r²SCAN gives an O atom (neighbours Ga at 1.87 Å (which has 4 O), Zn at 1.96 Å (4 O), In at 2.12 Å (5 O), Zn at 2.20 Å (5 O); 2.83 Å from the defect) at an O vacancy holding one H (charge +1; as H on metal; the missing O was bonded to 2 In and 1 Ga; nearest metals In at 2.1 Å, In at 2.3 Å, Ga at 2.7 Å, Zn at 3.0 Å and Ga at 3.2 Å) in amorphous In-Ga-Zn oxide (In:Ga:Zn = 2:1:3) (remark: such values missed their lab check; a learned potential made the glass; includes a lasting rearrangement of the glass) a ¹⁷O quadrupole coupling constant (C_Q) of -4.03 MHz and an asymmetry ηQ of the quadrupole coupling tensor of 0.82.